Calculated properties

RPBE gives wurtzite boron phosphide a minimum optical phonon frequency ω_min at the Γ point (imaginary modes negative) of 214.0 cm^-1. MACE-MPA-0 (machine-learned potential) predicts that AuAgZn2 intermetallic (#225) has a minimum optical phonon frequency ω_min at the Γ point (imaginary modes negative) of 84.59 cm^-1. PBEsol gives Ca2AuAs (Fm-3m) (-3% biaxial strain in the (110) plane) a minimum optical phonon frequency ω_min at the Γ point (imaginary modes negative) of 57.16 cm^-1. PBE predicts that SnCO4 (#82) (+1.2% (001) biaxial strain) has a minimum optical phonon frequency ω_min at the Γ point (imaginary modes negative) of 151.0 cm^-1, an average high-frequency dielectric constant of 3.450, a direction-averaged n(0) of 1.857 and an optical birefringence (extraordinary minus ordinary) of -0.005. PET-OMat-S (machine-learned potential) gives Ir3PtGeSi3 (#6) a minimum optical phonon frequency ω_min at the Γ point (imaginary modes negative) of 70.89 cm^-1. PBEsol predicts that MgInGaO4 (magnesium indium gallium oxide) (#74) has a minimum optical phonon frequency ω_min at the Γ point (imaginary modes negative) of 93.09 cm^-1, an average high-frequency dielectric constant of 3.876 and a direction-averaged n(0) of 1.969. PET-OMat-S (machine-learned potential) gives Hf3Ti4N7 (hafnium titanium nitride) (#71) a minimum optical phonon frequency ω_min at the Γ point (imaginary modes negative) of 84.03 cm^-1. PBE predicts that Al3PAsSb (#156) has a minimum optical phonon frequency ω_min at the Γ point (imaginary modes negative) of 54.81 cm^-1. PBEsol predicts that ScInN2 (R-3m) (-1.2% biaxial strain in the (0001) plane) has a minimum optical phonon frequency ω_min at the Γ point (imaginary modes negative) of 137.0 cm^-1. PBEsol predicts that a nanosheet of GeBiSbSe4 has a minimum optical phonon frequency ω_min at the Γ point (imaginary modes negative) of 33.89 cm^-1. PBE+D3(BJ) predicts that indium monotelluride (#194) ([11-20] axis strained uniaxially by +0.75%) has a minimum optical phonon frequency ω_min at the Γ point (imaginary modes negative) of 16.81 cm^-1. LAK predicts that zinc-blende AlAs (F-43m) (-3% biaxial strain in the (001) plane) has a minimum optical phonon frequency ω_min at the Γ point (imaginary modes negative) of 374.4 cm^-1. PET-OMat-S (machine-learned potential) gives Ge3SSe2 (I4/mmm) a minimum optical phonon frequency ω_min at the Γ point (imaginary modes negative) of -128.1 cm^-1. PET-OMat-S (machine-learned potential) predicts that NaCd4P3 (R-3m) has a minimum optical phonon frequency ω_min at the Γ point (imaginary modes negative) of 14.38 cm^-1. PBEsol predicts that MgAl2ZrO6 (magnesium aluminum zirconium oxide) (#123) has a minimum optical phonon frequency ω_min at the Γ point (imaginary modes negative) of -236.8 cm^-1 and an average high-frequency dielectric constant of 5.200. PET-OMAD-S (machine-learned potential) predicts that cuprous oxide (#224) (-1.2% (111) biaxial strain) has a minimum optical phonon frequency ω_min at the Γ point (imaginary modes negative) of 30.63 cm^-1. PBEsol predicts that ordered In0.75Ga0.25 (#65) (under 1 GPa) has a minimum optical phonon frequency ω_min at the Γ point (imaginary modes negative) of 33.76 cm^-1. PBEsol gives tetragonal PbTiO3 (P4mm) (at 5 GPa) a minimum optical phonon frequency ω_min at the Γ point (imaginary modes negative) of 61.07 cm^-1, an average high-frequency dielectric constant of 7.822 and a direction-averaged n(0) of 2.797. In the lab, PbTiO3 (P4mm) at ambient pressure shows an electronic permittivity of 7 (300 K). In the lab, PbTiO3 (tetragonal, P4mm) at ambient pressure shows a refractive index of 2.75 (at 589 nm). r2SCAN+rVV10 gives tin monoxide (#31) (-3% (010) biaxial strain) a minimum optical phonon frequency ω_min at the Γ point (imaginary modes negative) of 102.7 cm^-1. PET-MAD-S 1.6 (machine-learned potential) gives ZrWS2 (zirconium tungsten sulfide) (#25) a minimum optical phonon frequency ω_min at the Γ point (imaginary modes negative) of 95.95 cm^-1. SevenNet-0 (machine-learned potential) gives Sr2HfTiO6 (strontium hafnium titanium oxide) (#87) a minimum optical phonon frequency ω_min at the Γ point (imaginary modes negative) of -52.17 cm^-1. CHGNet 0.3.0 (machine-learned potential) gives SrCaZrCrO6 (Pmmm) a minimum optical phonon frequency ω_min at the Γ point (imaginary modes negative) of -177.8 cm^-1. PBE predicts that magnesium titanate (#160) has a minimum optical phonon frequency ω_min at the Γ point (imaginary modes negative) of -84.26 cm^-1, an average high-frequency dielectric constant of 4.940, a direction-averaged n(0) of 2.223 and an optical birefringence (extraordinary minus ordinary) of -0.174. In experiments on MgTiO3 (geikielite (hexagonal), R-3), the refractive index is 2.19 (mean index). r2SCAN predicts that Ti2Ag intermetallic (#139) (fixed Zr2Ag cell) has a minimum optical phonon frequency ω_min at the Γ point (imaginary modes negative) of 70.54 cm^-1.